crystal  symmetry  method  result
Rb2GeCl6  Fm-3m  time-dependent LDA  main peak of electron energy loss by TDDFT 22.7 eV
laurionite-type PbOHBr  -  DFT-r2SCAN  magnetic moment 0.00 μB/atom
LiNbO2  P63/mmc  DFT-r2SCAN  density 5.75 g/cm³; energy above competing phases -116 meV/atom; cohesive energy 6.03 eV/atom
Be2RuSi  I4/mmm  DFT-r2SCAN  magnetic moment 0.00 μB/atom